Computed values

amorphous ternary oxide containing indium and zinc in a mole ratio of 1 to 3, Zn atom (bonded to 3 O and 1 H; to 3 O without the defect; 1.72 Å from the defect) at interstitial H (charge -1; as H on metal; nearest metals Zn at 1.6 Å, Zn at 1.7 Å, In at 3.0 Å, Zn at 3.0 Å and In at 3.1 Å); LAK on r2SCAN geometries (remark: such values missed their lab check; a learned potential made the glass; the structure isn't a minimum in HSE06; usually not the lowest form at this charge); ⁶⁷Zn quadrupole coupling C_Q (eQV_zz/h): 41.4 MHz
amorphous In-Ga-Zn oxide (In:Ga:Zn = 2:1:3), Zn atom (bonded to 4 O and 1 H; to 4 O without the defect; 1.89 Å from the defect) at an O vacancy holding one H (charge +1; as H on metal; the missing O was bonded to 1 Ga and 2 Zn; nearest metals Ga at 1.8 Å, Zn at 1.9 Å, Zn at 2.1 Å, Zn at 2.9 Å and Ga at 3.3 Å); HSE06 on r2SCAN geometries (remark: such values missed their lab check; a learned potential made the glass); ⁶⁷Zn quadrupole coupling C_Q (eQV_zz/h): -18.6 MHz
amorphous ternary oxide containing indium and zinc in a mole ratio of 1 to 5, Zn atom (bonded to 4 O at 1.91 to 2.02 Å), pristine structure from quench run 5; r²SCAN (remark: such values missed their lab check; a learned potential made the glass); ⁶⁷Zn quadrupole coupling C_Q (eQV_zz/h): -15.6 MHz; asymmetry ηQ of the quadrupole coupling tensor: 0.44
amorphous Ga-Zn oxide (Ga:Zn = 1:1), Zn atom (bonded to 4 O; 2.79 Å from the defect) at interstitial H (charge +1; as a hydroxyl; nearest metals Ga at 2.4 Å, Ga at 2.5 Å, Zn at 2.8 Å, Zn at 2.8 Å and Ga at 3.0 Å); r²SCAN (remark: such values missed their lab check; a learned potential made the glass); ⁶⁷Zn quadrupole coupling C_Q (eQV_zz/h): 23.6 MHz; asymmetry ηQ of the quadrupole coupling tensor: 0.39
amorphous indium gallium zinc oxide with an atomic ratio of In:Ga:Zn = 1:3:6, Zn atom (bonded to 4 O; 3.27 Å from the defect) at an O vacancy holding one H (charge -1; as H on metal; the missing O was bonded to 1 Ga and 3 Zn; nearest metals Zn at 1.7 Å, Ga at 1.8 Å, Zn at 2.1 Å, Zn at 2.1 Å and Ga at 3.4 Å); LAK on r2SCAN geometries (remark: such values missed their lab check; a learned potential made the glass; it may ionize in a larger cell; metals trap two of the electrons, and in HSE06 such forms are almost never as stable as charge +1); ⁶⁷Zn quadrupole coupling C_Q (eQV_zz/h): -18.3 MHz
amorphous indium gallium zinc oxide with an atomic ratio of In:Ga:Zn = 1:1:2, Zn atom (bonded to 4 O at 1.88 to 2.32 Å), pristine structure from quench run 7; r²SCAN (remark: such values missed their lab check; a learned potential made the glass); ⁶⁷Zn quadrupole coupling C_Q (eQV_zz/h): 33.9 MHz; asymmetry ηQ of the quadrupole coupling tensor: 0.47
amorphous InGaZnO4 (cooled at 3 K/ps), Zn atom (bonded to 4 O; 2.42 Å from the defect) (the higher in coupling of 2 such) at interstitial H (charge +1; as a hydroxyl; nearest metals Ga at 2.2 Å, Zn at 2.4 Å, Zn at 2.4 Å, Zn at 2.5 Å and In at 2.7 Å); r²SCAN (remark: such values missed their lab check; a learned potential made the glass; the sign means little, as η is near 1); ⁶⁷Zn quadrupole coupling C_Q (eQV_zz/h): -9.2 MHz; asymmetry ηQ of the quadrupole coupling tensor: 0.96
amorphous ternary oxide containing gallium and zinc in a mole ratio of 2 to 1, Zn atom (with a share of the trapped electrons; neighbours O at 1.99, 2.10 and 2.35 Å; nearest metal Ga at 2.37 Å; 3.24 Å from the defect) at an O vacancy holding one H (charge -1; as H on metal; the missing O was bonded to 2 Ga and 2 Zn; nearest metals Ga at 1.6 Å, Ga at 2.1 Å, Zn at 2.4 Å, Zn at 3.3 Å and Zn at 3.4 Å); LAK on r2SCAN geometries (remark: such values missed their lab check; a learned potential made the glass; metals trap two of the electrons; includes a lasting rearrangement of the glass); ⁶⁷Zn quadrupole coupling C_Q (eQV_zz/h): -31.3 MHz; asymmetry ηQ of the quadrupole coupling tensor: 0.78
amorphous ternary oxide containing gallium and zinc in a mole ratio of 1 to 5, Zn atom (bonded to 4 O; 3.07 Å from the defect) at interstitial H (charge -1; as H on metal; nearest metals Zn at 1.6 Å, Zn at 1.7 Å, Zn at 2.4 Å, Zn at 2.4 Å and Zn at 3.0 Å); HSE06 on r2SCAN geometries (remark: such values missed their lab check; a learned potential made the glass; usually not the lowest form at this charge); ⁶⁷Zn quadrupole coupling C_Q (eQV_zz/h): -20.4 MHz
amorphous In-Zn oxide (In:Zn = 1:2), Zn atom (bonded to 4 O; 3.45 Å from the defect) at an O vacancy with one H 2.9 Å away (charge -1; as H on metal; the missing O was bonded to 1 In and 3 Zn; the metals nearest to the vacant site are Zn at 1.5 Å, Zn at 1.6 Å, Zn at 1.9 Å, In at 2.7 Å and In at 2.9 Å); HSE06 on r2SCAN geometries (remark: such values missed their lab check; a learned potential made the glass; metals trap two of the electrons, and in HSE06 such forms are almost never as stable as charge +1); ⁶⁷Zn quadrupole coupling C_Q (eQV_zz/h): -11.5 MHz
amorphous ternary oxide containing gallium and zinc in a mole ratio of 1 to 2, Zn atom (bonded to 4 O; 2.48 Å from the defect) at interstitial H (charge +1; as a hydroxyl; nearest metals Zn at 2.5 Å, Ga at 2.5 Å, Zn at 2.6 Å, Zn at 2.9 Å and Zn at 3.1 Å); LAK on r2SCAN geometries (remark: such values missed their lab check; a learned potential made the glass); ⁶⁷Zn quadrupole coupling C_Q (eQV_zz/h): 29.5 MHz